We ran r²SCAN-D4//ωB97X-D3(BJ) on gaseous CHFCl2 (name: dichlorofluoromethane) and found that its adiabatic ionization potential is 11.00 eV. When an O atom (neighbours Zn at 1.89 Å (which has 4 O), Zn at 1.94 Å (3 O), In at 2.05 Å (4 O), Zn at 2.33 Å (5 O); 3.89 Å from the defect) at an O vacancy holding one H (charge -1; as H on metal; the missing O was bonded to 1 In and 3 Zn; nearest metals In at 1.4 Å, Zn at 2.2 Å, Zn at 2.4 Å, Zn at 3.0 Å and In at 3.2 Å) in InGaZnO4 (amorphous) is calculated with HSE06 on r²SCAN geometries (remark: such values missed their lab check; a learned potential made the glass; metals trap two of the electrons, and in HSE06 such forms are almost never as stable as charge +1; includes a lasting rearrangement of the glass), the C_Q(¹⁷O) is 4.19 MHz and the electric field gradient asymmetry parameter is 0.86. When the reaction MeSH → SMe* + H* (by S-H scission; MeSH = methanethiol) on amorphous Al2O3 with 7.2 OH per nm² (1.11 nm² cell) is calculated with rev-vdW-DF2//r²SCAN+rVV10 (remark: r2SCAN+rVV10 missed its lab check on barriers; one patch of a glass that a learned potential made; the slab has a lower form), the activation barrier from the adsorbed state is 0.76 eV and the transition-state level, with the zero of energy at the separated reactants is 0.02 eV. When bis(cyclopentadienyl)dimethylhafnium adsorbed on a full inhibitor layer of trimethoxy(propyl)silane (bound by Si(nPr)(OMe)3 → SiC5H13O2* + CH2O* + ½ H2; 2.0 per nm²), less one molecule per cell, on bare W(110) (1.48 nm² cell) is calculated with optB88-vdW//r²SCAN+rVV10 (remark: not checked against measurements; the reference layer relaxed to a lower form), the molecular adsorption energy, E(surface + molecule) − E(surface) − E(molecule) is -1.56 eV. When the gas-phase reaction SnCl3(OiPr) → SnCl3 + OiPr is calculated with r²SCAN-D4//PBE0-D3(BJ) (remark: not checked against measurements), the bond-breaking enthalpy at 298 K is 285.2 kJ/mol. When h-BN-like bulk Al0.67Sc0.33N (layers kept flat) with 2.08% cation-site Ca and 2.08% anion-site O substitution (fully relaxed, single Al31Sc16CaN47O SQS) is calculated with DFT (PBEsol) (remark: not checked against measurements), the cell length a is 3.446 Å and the c-axis lattice parameter is 4.285 Å. When the gas-phase reaction TiI(OMe)3 → TiI(OMe)2 + OMe is calculated with a collision-limit estimate on CCSD(T)//PBE0-D3(BJ) (remark: not checked against measurements), the log10 of the upper limit to the high-pressure-limit rate constant (s⁻¹) at 200 °C is -25.2, the log10 of the upper limit to the high-pressure-limit rate constant (s⁻¹) at 300 °C is -17.4 and the log10 of the upper limit to the high-pressure-limit rate constant (s⁻¹) at 400 °C is -11.9. We ran RPBE on rescaled rev-vdW-DF2 geometries on substitutional W at the Mo site 5.0 Å below the Si-terminated (112) surface of tetragonal MoSi2 (remark: the same calculation in rev-vdW-DF2 missed its lab check on pure metals) and found that its substitutional energy of W at the Mo site (μ_W and μ_Mo from the pure solids) is 0.47 eV. When the gas-phase dissociative ionization e⁻ + GaMe2(NHMe) → GaMe2⁺ + NHMe + 2 e⁻ is calculated with B2GP-PLYP-D3(BJ)//ωB97X-D3(BJ) (remark: not checked against measurements), the thermodynamic threshold energy at 0 K is 9.58 eV. When the reaction MoH2Cp2* → MoHCp2* + H* on Si-terminated Mo3Si(110) is calculated with rev-vdW-DF2 (remark: this method missed its lab check), the reaction barrier measured from the adsorbed reactant is 0.38 eV and the E_TS − E(gas-phase reactant) is -1.05 eV. We ran ωB97M-V//ωB97X-D3(BJ) on gaseous ReCl2 (name: rhenium dichloride) and found that its ground state multiplicity M is 6. When the reaction Ti(CH3CH(CH3)O)* → Ti(CH3C(CH3)O)* + H* on Al-terminated Al3Ti(110) is calculated with optB88-vdW//rev-vdW-DF2 (remark: this method puts whole depositions too far uphill), the reaction energy with each species adsorbed separately is 0.55 eV. When O atoms randomly occupying interstitial sites in niobium disilicide in P6222, No. 180 (c = 12.2/100 per lattice site) is calculated with r²SCAN on PBEsol geometries, the approximate percentage of the projected density of states at E_F on Nb atoms is 81 %, the approximate percentage of the projected density of states at E_F on Si atoms is 15 % and the approximate percentage of the projected density of states at E_F on O atoms is 4 %. When gaseous Co(SiH3)(CO)4⁻ (doublet, anion of: tetracarbonyl(silyl)cobalt) is calculated with ωB97X-D3(BJ), the zero point energy (ZPE) is 1.530 eV. We ran transition-state theory on HSE06-D3(BJ)//r²SCAN+rVV10 with a ωB97M-V cluster correction on the reaction H* + H* → H2(g) (recombinative desorption) at two bonded surface atoms (Si-H and Si-H) on H-covered Si(110) (1.25 nm² cell) (remark: r2SCAN+rVV10 missed its lab check on barriers) and found that its common logarithm of the reaction rate constant over the barrier (s⁻¹) at T = 400 °C is -8.8, its common logarithm of the reaction rate constant over the barrier (s⁻¹) at T = 600 °C is -3.6, its common logarithm of the reaction rate constant over the barrier (s⁻¹) at T = 800 °C is -0.4 and its common logarithm of the reaction rate constant over the barrier (s⁻¹) at T = 1000 °C is 1.8. When a lone ruthenium adatom on the graphene surface is calculated with r²SCAN+rVV10, the nearest-neighbor C distance at the lowest-energy site is 2.24 Å, the h_ad at the global-minimum site (zero at the clean surface's outermost atom) is 1.72 Å, the Bader charge at the most stable site is 0.46 e and the magnitude of the Hirshfeld atomic spin population N↑ − N↓ of the adatom at the minimum-energy site is 1.72 μ_B.